When Pt diffusing by the vacancy mechanism in TiAl3 (I4/mmm) (occupying the Al lattice site, associated with a missing Al atom) is calculated with RPBE on r²SCAN geometries (remark: not checked against measurements; an upper bound; activation energies built on it missed their lab check), the migration barrier (within the (001) plane) is 1.42 eV, the upper bound on the migration barrier (in all three dimensions) is 1.79 eV and the top of the highest hop in which the guest moves (above the lowest guest-vacancy pair) is 1.42 eV.

When Au migration by the vacancy mechanism in NiSi (Pnma) (on Si's site, paired with a vacancy of Si, axes b < a < c) is calculated with PBEsol on r²SCAN geometries (remark: not checked against measurements; activation energies built on it missed their lab check), the migration barrier (along [010]) is 1.35 eV, the upper bound on the migration barrier (in all three dimensions) is 1.61 eV and the top of the highest hop in which the guest moves (above the lowest guest-vacancy pair) is 0.39 eV.